Simulation summary

Formula, Space group, System, Functional, Result
SnGeSe4, -, sheet, LDA, calculated VBM–CBM gap 0.20 eV
NaLi2IrH6, P-3m1, -, PBEsol, elastic tensor component C33 77.36 GPa; elastic tensor component C44 4.77 GPa; Poisson's ratio (Voigt–Reuss–Hill average) 0.257
TiNAt, Pmmn, -, PET-MAD-S 1.6+D3(BJ) (machine-learned potential), lowest zone-centre optic mode frequency (negative when imaginary) 36.87 cm⁻¹
CaLaFe4Ge4, P4/mmm, -, AM05, calculated VBM–CBM gap 0.00 eV